Computed values

## KZnSbBr2Cl4 in C2
PET-OMat-S (machine-learned potential) results
bulk modulus B_0: 15 GPa